compound; system; method; remark; log10(r_net / s⁻¹) per site at 150 °C, competing reactions neglected; log10(r_net / s⁻¹) per site at 250 °C, competing reactions neglected; log10(r_net / s⁻¹) per site at 350 °C, competing reactions neglected; log10(r_net / s⁻¹) per site at 450 °C, competing reactions neglected
methylated amorphous SiO2 with 2.8 Si-CH3/nm² and 1.4 OH/nm² (model of SiOCH); reaction O-H* + Si2Cl6 → O-Si(SiCl3)Cl2* + HCl, surface cell area 1.45 nm², p = 10 Pa; transition-state theory on optB88-vdW//r2SCAN+rVV10; "r2SCAN+rVV10 missed its lab check on sticking probabilities; one patch of a glass that a learned potential made; the slab may have a lower form"; -4.0; -3.6; -3.4; -3.1